DFT results

crystal	case	method	remark	log10 of the equilibrium fractional coverage by the intact molecule at 250 °C, ignoring reactions
amorphous SiO2 with 4.1 OH per nm²	tricarbonyl(1,3-cyclohexadiene)ruthenium adsorbed on a full inhibitor layer of trimethoxy(propyl)silane (bound by Si(nPr)(OMe)3 + H* → SiC5H13O2* + CH4O; 2.8 per nm²), less one molecule per cell,, 1.45 nm² cell, gas at 10 Pa	transition-state theory on r²SCAN+rVV10	not checked against measurements; one patch of a glass that a learned potential made; the slab has a lower form; with estimated vibrations	-8.1
amorphous Si3N4 with 4.3 NH2 and 4.3 NH per nm²	dichlorobis(cyclopentadienyl)hafnium adsorbed on a full inhibitor layer of acetylacetone (enol) (bound by Hacac + NH2* → C5H7O2* + NH3; 3.4 per nm²), less one molecule per cell,, 1.16 nm² cell, gas at 10 Pa	transition-state theory on rev-vdW-DF2//r²SCAN+rVV10	not checked against measurements; one patch of a glass that a learned potential made; the slab has a lower form; with estimated vibrations	-5.9